According to MS-B86bl, MoWN in Pmmn has a mean density of states in a window of roughly ±0.4 eV centred on E_F of 0.351 states/eV per atom and a mixing enthalpy with respect to Pmmn Mo2N and Pmmn W2N of 15.45 meV/atom.